Ti4MnInGaAl (Pmmm) | r2SCAN meta-GGA | theoretical E_gap: 0.00 eV
Ag2TaXeF11 (C2/c) | r2SCAN+rVV10 | bulk modulus K: 23 GPa
CdZnGe2As4 (I-42m) | r2SCAN+rVV10 | volume: 23.6 Å^3/atom
lithium selenide (I4/mmm) | r2SCAN meta-GGA | net magnetization: 0.00 μB/atom